Q: What does DFT (r2SCAN) give for interstitial Li in amorphous In2O3 (defect charge +1, ensemble average over cells) (remark: not checked against measurements; a learned potential made the glass)?
A: The E_m for migration 10 Å away from the lowest-energy site is 1.40 eV.

Q: What does r2SCAN+rVV10 on r2SCAN geometries give for an extra Mo atom in hydrogenated amorphous silicon carbonitride (SiCN:H) with 39% H (charge 0, mean over cells) (remark: not checked against measurements; the glass is a bond-switching model; an electronic state is unsure; a saddle is unconfirmed; a lower path may be missing; charge or spin leaves the guest in some cells)?
A: The E_m for migration 10 Å away from the lowest-energy site is 5.01 eV.

Q: What does DFT (r2SCAN) give for interstitial Al in amorphous Na2Si2O5 (defect charge +3, ensemble average over cells) (remark: not checked against measurements; a learned potential made the glass; a lower path may be missing)?
A: The E_m for migration 10 Å away from the lowest-energy site is 3.81 eV.

Task: estimate the DFT (r2SCAN) result for an extra Ir atom in amorphous HfO2 (charge +1, mean over cells) (remark: not checked against measurements; a learned potential made the glass; a lower path may be missing).
Answer: E_m for migration 10 Å away from the lowest-energy site 3.87 eV

Q: What does DFT (r2SCAN) give for an extra Co atom in amorphous Al2O3 (charge 0, mean over cells) (remark: not checked against measurements; a learned potential made the glass; charge or spin leaves the guest in some cells)?
A: The E_m for migration 10 Å away from the lowest-energy site is 2.13 eV.

Task: estimate the DD-PBE0 on r2SCAN geometries result for interstitial Cu in amorphous Na2Si2O5 (defect charge 0, ensemble average over cells) (remark: not checked against measurements; a learned potential made the glass; a lower path may be missing; charge or spin leaves the guest in some cells; an electronic state is unsure).
Answer: E_m for migration 10 Å away from the lowest-energy site 1.28 eV

Task: estimate the PBEsol on r2SCAN geometries result for an excess Ru atom in BPSG with B:P:Si = 3:2:14 (defect charge 0, ensemble average over cells) (remark: not checked against measurements; the glass is a bond-switching model; an electronic state is unsure).
Answer: E_m for migration 10 Å away from the lowest-energy site 1.83 eV

Task: estimate the DD-PBE0 on r2SCAN geometries result for amorphous BN (sp²-bonded) containing one interstitial In atom (defect charge +1, ensemble average over cells) (remark: not checked against measurements; the glass is a bond-switching model).
Answer: E_m for migration 10 Å away from the lowest-energy site 3.81 eV

Q: What does r2SCAN+rVV10 on r2SCAN geometries give for an interstitial Ba solute atom in hydrogen-containing amorphous silicon nitride (SiN:H, 20% H) (defect charge 0, ensemble average over cells) (remark: not checked against measurements; the glass is a bond-switching model; a lower path may be missing; may be too low, as a lower state was found)?
A: The E_m for migration 10 Å away from the lowest-energy site is 4.18 eV.

Task: estimate the PBEsol on r2SCAN geometries result for interstitial Na in amorphous ZrSiO4 (defect charge +1, ensemble average over cells) (remark: not checked against measurements; a learned potential made the glass).
Answer: E_m for migration 10 Å away from the lowest-energy site 1.55 eV

Task: estimate the HSE06 on r2SCAN geometries result for interstitial Na in amorphous Ta2O5 (defect charge +1, ensemble average over cells) (remark: not checked against measurements; a learned potential made the glass).
Answer: E_m for migration 10 Å away from the lowest-energy site 1.50 eV

Task: estimate the HSE06 on r2SCAN geometries result for a single interstitial Co atom in a-SiOCN:H with 11% H (defect charge +1, ensemble average over cells) (remark: not checked against measurements; the glass is a bond-switching model).
Answer: E_m for migration 10 Å away from the lowest-energy site 0.98 eV

Q: What does HSE06 on r2SCAN geometries give for interstitial Cu in amorphous Si4O5N2 (defect charge +1, ensemble average over cells) (remark: not checked against measurements; a learned potential made the glass)?
A: The E_m for migration 10 Å away from the lowest-energy site is 1.77 eV.

Q: What does r2SCAN+rVV10 on r2SCAN geometries give for densified glassy SiO2 with a single Mg interstitial (defect charge +2, ensemble average over cells) (remark: not checked against measurements; the glass is a bond-switching model)?
A: The E_m for migration 10 Å away from the lowest-energy site is 1.28 eV.

Task: estimate the HSE06 on r2SCAN geometries result for interstitial Cu in amorphous Nb2O5 (defect charge +2, ensemble average over cells) (remark: not checked against measurements; a learned potential made the glass).
Answer: E_m for migration 10 Å away from the lowest-energy site 1.19 eV

Task: estimate the DFT (r2SCAN) result for an excess Al atom dissolved in OSG (SiCOH) with 1 methyl : 3 Si (defect charge 0, ensemble average over cells) (remark: not checked against measurements; the glass is a bond-switching model; a lower path may be missing).
Answer: E_m for migration 10 Å away from the lowest-energy site 2.30 eV